First-principles data

Li5MgVNiAs4 (I222) by r²SCAN+rVV10 => ΔHf -0.66 eV/atom
TiRu2Be (Fm-3m) by r2SCAN meta-GGA => ΔHf -0.43 eV/atom